Calculations on wurtzite-type AlN with beryllium substituted on 12.5% and zirconium on 12.5% of the cation sites (σ = 0, Al36Be6Zr6N48 SQS (one configuration), homogeneous P reversal, wurtzite → h-BN-like → inverted wurtzite) with LDA (remark: not checked against measurements) yield a polarisation switching barrier of 138.5 meV per formula unit, an energy of the polarization-reversed state with respect to the starting state, for a fixed dopant arrangement of -2.4 meV per formula unit and a spontaneous polarisation along c, taken as half the switched charge of 121.3 μC/cm².